Simulation summary

SrFe2Ge2 (I4/mmm) by DFT-PBE -> magnetic moment per atom 0.00 μB per atom
SrTiN2 (R-3m) by DFT-r2SCAN -> magnetic moment per atom 0.00 μB per atom
SrLaScO4 (C2/m) by DFT-r2SCAN -> magnetic moment per atom 0.00 μB per atom
Li3TiCl6 (P4/nmm) by DFT-r2SCAN -> magnetic moment per atom 0.00 μB per atom
GdBi3O6 (P2/c) by DFT-r2SCAN -> magnetic moment per atom 0.00 μB per atom
SrNiSn3 (I4mm) by DFT-PBE -> magnetic moment per atom 0.00 μB per atom
Pb2ZnF6 (C2/c) by DFT-HSE06 -> magnetic moment per atom 0.00 μB per atom
CsMn3CoP3 (Pmm2) by DFT-r2SCAN (remark: the magnetic order is undecided) -> magnetic moment per atom 0.00 μB per atom